Computed values

BO3Sb (P21/c, no. 14), 600 K
functional: r²SCAN+rVV10
κL along a: 1.5 W/m-K
κL along b: 1.1 W/m-K
lattice thermal conductivity along the c axis: 1.2 W/m-K